Calculated properties

C_O-F complex near the a-Al$_2$O$_3$/a-InGaZnO$_4$ interface, in the amorphous InGaZnO$_4$, 2.8 Å away from interface 1
functional: TASK
remark: one site in one model; shallow levels aren't counted; includes a wider rearrangement of the stack
stable charge with the Fermi level at the VBM of amorphous InGaZnO4: 4 e
stable charge with the Fermi level at the CBM of amorphous InGaZnO4: 3 e

O vacancy near the amorphous SiO$_2$/amorphous InGaZnO$_4$ interface (model 2), in the amorphous SiO$_2$, 1.7 Å away from interface 1
functional: HISS
remark: one site in one model; shallow levels aren't counted; includes a wider rearrangement of the stack
stable charge with the Fermi level at the VBM of amorphous InGaZnO4: 2 e
stable charge with the Fermi level at the CBM of amorphous InGaZnO4: 0.00 e